First-principles data

## InGaZnO4 in the amorphous state, In atom (bonded to 6 O; 3.76 Å from the defect) at interstitial H (charge -1; as a hydroxyl; nearest metals Zn at 2.4 Å, Ga at 2.4 Å, Zn at 2.7 Å, In at 3.1 Å and In at 3.3 Å)
LAK on r²SCAN geometries results
remark: such values missed their lab check, which had only other elements; a learned potential made the glass; metals trap two of the electrons, and in HSE06 such forms are almost never as stable as charge +1; includes a lasting rearrangement of the glass
¹¹⁵In quadrupolar coupling constant C_Q: -261 MHz